First-principles data

compound  space group  case  functional  remark  result
HCHO adsorbed on Ru(0001) precovered with 1.9 (EtCp) per nm²  -  1.59 nm² cell  RPBE//rev-vdW-DF2  the same calculation in rev-vdW-DF2 missed its lab check on clean surfaces  adsorption energy (negative values indicate binding) -0.25 eV
tetragonal Ru₂Al₃  I4/mmm  vacancy-mediated migration of Cu, on Ru's site, paired with a vacancy of Ru  DFT-r2SCAN  not checked against measurements; an upper bound; activation energies built on it missed their lab check  in-plane migration barrier, (001) plane 3.36 eV; upper-bound activation energy for migration in three dimensions 6.43 eV; maximum saddle-point energy of the dopant-moving jumps, with the lowest dopant–vacancy pair as zero 2.30 eV
borosilicate glass with four B to 15 Si (modelled as Si30B8O72)  -  one CO2 molecule  rev-vdW-DF2 on r²SCAN+rVV10 geometries  not checked against measurements; the glass is a bond-switching model; in some cells a lower site may be missing  energy barrier for diffusion along the easiest path through the glass (highest point minus lowest-energy site, median of 5 supercells) 1.28 eV
Ta₃N₅ in the amorphous state  -  reaction Ta-N + HCl → Ta-Cl + H-N of one molecule with one Ta-N bond, at one 2 Å bond picked for a low transition state, with the attacked Ta bonded to 5 N, and the leaving N to 3 Ta at angles of 113° and 137° to the bond  r²SCAN on r²SCAN+rVV10 geometries  the same calculation in r2SCAN+rVV10 missed its lab check on reaction energies; a learned potential made the glass; other bonds change too; the search is unsure in glasses with a metal; the molecule splits at another bond first; the attacked bond doesn't fully break  overall reaction energy from the free gas molecule and guest-free glass to the product (negative if downhill) 0.21 eV
cubic Y₂O₃  Ia-3  Hf_{Y}-F_{O} associate, charge 0, on the Y site with 6 O at 2.25 to 2.33 Å, atom: O with 1 Hf at 2.07 Å and 3 Y at 2.33 to 2.40 Å, 2.1 Å from the defect  HSE06 ΔSCF on r²SCAN geometries  such values missed their lab check  O 1s XPS chemical shift relative to the defect-free host 0.35 eV
gaseous Co(NH2)(chd)  -  name: amido(1,3-cyclohexadiene)cobalt  binary-encounter-Bethe (BEB) theory on G0W0 levels//ωB97X-D3(BJ)  not checked against measurements; a ground state's spin is unsure  maximum total electron-impact ionization cross section 22.5 Å²; electron energy at the ionization cross section maximum 81 eV
a-InGaZnO (In:Ga:Zn = 2:3:1)  -  O atom (bonded to 2 In and 2 Ga; 3.51 Å from the defect) at interstitial H (charge +1; as a hydroxyl; nearest metals Ga at 2.5 Å, Ga at 2.6 Å, Ga at 2.6 Å, Zn at 2.7 Å and In at 2.8 Å)  DFT-r2SCAN  such values missed their lab check; a learned potential made the glass  ¹⁷O quadrupolar coupling constant C_Q -2.22 MHz; quadrupole asymmetry parameter η 0.35
amorphous In-Zn mixed oxide with a molar In-to-Zn ratio of 1:5  -  Zn atom (bonded to 5 O; 3.47 Å from the defect) at interstitial H (charge -1; as H on metal; nearest metals Zn at 1.7 Å, In at 1.9 Å, Zn at 2.7 Å, Zn at 2.8 Å and Zn at 3.0 Å)  DFT-r2SCAN  not checked against measurements; a learned potential made the glass; usually not the lowest form at this charge; includes a lasting rearrangement of the glass; without the cell's charged background, about 0.2 eV higher per unit of positive charge; with the core hole its sign may differ  initial-state Zn 1s binding energy relative to the average for zinc in the defect-free film -0.33 eV; change in the atom's initial-state Zn 1s binding energy on introducing the defect -0.06 eV
amorphous HfO2 on amorphous Al2O3  -  O atom (bonded to 4 Al at 1.81 to 2.04 Å; 4.4 Å from the defect's centre; 4.1 Å into the amorphous Al2O3 from the interface) at an O vacancy (charge +2; 3.1 Å into the amorphous Al2O3 from the interface) in a stack  HSE06 ΔSCF  atoms' shifts narrowly missed their lab check; one small model of the interface; atoms move off their sites; the defect has rebonded away from its first site  EB − ⟨EB⟩ for O 1s (average taken inside the amorphous Al₂O₃ without the defect) 1.56 eV
Se vacancy decorated with N near the amorphous Al₂O₃/monolayer WSe₂ interface  -  1.6 Å into the monolayer WSe2 from interface 1  HSE06+D3(BJ)  one site in one model  net spin moment of the cell at charge -1 0.00 μB; nearest-neighbor distance of the N atom, to W, charge state -1 2.009 Å; IAO charge on the nitrogen atom (q = -1) -0.75 e
reaction TiCpCl3* → TiCl3* + (Cp)* on Al-terminated γ-TiAl(110) precovered with 5.8 C2H5 per nm²  -  1.37 nm² cell  RPBE//rev-vdW-DF2  the surface itself rearranges; the layer rearranges into a higher form than its reference, and a lower one may exist; may include a further rebuilding of the surface; only an estimate, as no saddle converged; the reactant is unbound in this method, so this means little  barrier height from the adsorbed reactant to the transition state 5.52 eV
underdense amorphous InGaZnO₄ of density 4.75 g/cm³  -  Zn atom (neighbours O at 1.86, 1.88 and 1.91 Å; nearest metal Ga at 3.06 Å; 4.64 Å from the defect) at an O vacancy with two H 3.0 Å away (charge +1; as H2; the missing O was bonded to 1 Ga and 2 Zn; the metals nearest to the vacant site are Ga at 1.8 Å, Zn at 2.6 Å, Zn at 2.8 Å, In at 3.1 Å and Ga at 3.7 Å)  HSE06 on r²SCAN geometries  not checked against measurements; a learned potential made the glass; the structure isn't a minimum in HSE06; the isotropic part lacks core polarization; this form is never the stable one in HSE06  isotropic part of the ⁶⁷Zn hyperfine interaction 17.2 MHz; smallest-magnitude principal value of the ⁶⁷Zn hyperfine tensor 16.4 MHz; zinc-67 principal hyperfine parameter A of intermediate magnitude 16.9 MHz; largest-magnitude principal value of the ⁶⁷Zn hyperfine tensor 18.2 MHz
(110) ZnF₂  -  reaction Zn* + F* + H2O(g) → Zn(OH)* + HF(g) at a top Zn atom (originally bonded to 5 F), 1.65 nm² cell  HSE06-D3(BJ)//r²SCAN+rVV10  not checked against measurements  reaction energy of ligand uptake 0.02 eV
O interstitial at the Σ3 (111)[1-10] symmetric tilt grain boundary in CsCl-type IrAl  -  most stable site, one solute atom per 0.62 nm²  DFT-r2SCAN  -  Bader charge of solute O -1.66 e; Voronoi volume VV of solute O 12.9 Å3
Zn-on-Al substitutional defect near the amorphous Al₂O₃/amorphous InGaZn₄O₇ heterointerface  -  0.1 Å into the amorphous Al2O3 from interface 2, at a site bonded to 4 O  HISS  one site in one model; the same calculation in HSE06 missed its lab check  0/-1 trap level above the valence band edge of amorphous InGaZn₄O₇ 1.29 eV
aqueous oxidation of the Si-Sb bond of Si(OH)3-SbH2 (a cluster model of antimony-doped silicon) by peracetic acid  -  3 further explicit waters, etchant at 1 mol/L, an alternative to the lowest path found, multistep oxidation  PBE0-D3(BJ)/SMD//B3LYP-D4  this method missed its lab check  Gibbs free energy barrier at 25 °C (largest rise from the reactants or any preceding minimum) 71.9 kJ/mol